Calculated properties

Au3InSb2 (Cmcm) (+2% uniaxial strain along [100], other dimensions held) was studied in hybrid DFT (HSE06), where its computed band gap equals 0.00 eV.
Within DFT (PBEsol), Ge3Si2C (Cm) (+2% biaxial strain in the (001) plane, other dimensions held) is found to have an electronic DOS in a window of about ±0.2 eV centered on the Fermi energy of 0.090 states/eV per atom, an E_strain of 9.769 meV atom⁻¹ and a ⟨σ∥⟩ (tension positive) of 4.457 GPa.
NbRuCoPt (Pmmm) (+3% biaxial strain in the (001) plane) was studied in hybrid DFT (HSE06), where its electronic DOS in a window of about ±0.2 eV centered on the Fermi energy equals 0.280 states/eV per atom and its mean Fermi speed equals 6.545 10⁵ m/s.
Within DFT (r2SCAN), Mg7CuO8 (P4/mmm) is found to have a bulk elastic modulus of 171 GPa.